Calculated properties

ordered Ba0.5Ca1.5Ag [P4mm] by DFT (PBEsol) => near-Fermi-level density of states (DOS, window half-width ≈ 0.4 eV) 0.866 states/eV per atom, maximum zone-centre vibrational frequency of the computational cell 178.7 cm⁻¹
MnTaRb2F6 [Fm-3m] by MACE-MPA-0 (machine-learned potential) => cell volume per atom 17.8 Å3/atom
Hf4Ge4SeS3 [I4mm] by DFT (r2SCAN) => cell volume per atom 17.7 Å3/atom
ordered Sn0.5Si0.5O2 [Cmmm], shear strain of +4.5% between the [001] and [010] directions by DFT (r2SCAN) => calculated smallest direct gap 2.964 eV